Compound	Symmetry	Method	Remark	ΔH_f [eV per atom]
Ti2CoPtSi2	P21/m	GGA-PBE	doubtful: it includes the strain energy of another functional's geometry	-0.90
trigonal MoSi2C3	P3m1	PET-MAD-S 1.6 (machine-learned potential)	-	0.03
hexagonal ordered Ti2In0.5Al0.5C	P-6m2	r²SCAN	doubtful: it includes the strain energy of another functional's geometry	-0.81
cubic Sb2Sn2O7	Fd-3m	GGA-PBE	doubtful: it includes the strain energy of another functional's geometry	-1.15
trigonal NiCoS2	P-3m1	MACE-MPA-0 (machine-learned potential)	-	-0.27
orthorhombic Ta3CN2	Ima2	MS2	doubtful: it includes the strain energy of another functional's geometry	-0.90
orthorhombic Mn3Co4Ni	Amm2	GGA-PBEsol	-	0.02
RbFe2P6O18	P-1	PBE+U	-	-2.53
tetragonal Sm2MnPd2Sb4	I4/mmm	GGA-PBE	-	-0.67
trigonal MgHgZnS3	P3m1	DFT-LDA	doubtful: it includes the strain energy of another functional's geometry	-0.73
NaFe2S4	P2/m	MACE-MPA-0 (machine-learned potential)	-	-0.54
tetragonal W2Nb2C3	I4/mmm	DFT-LDA	doubtful: it includes the strain energy of another functional's geometry	-0.25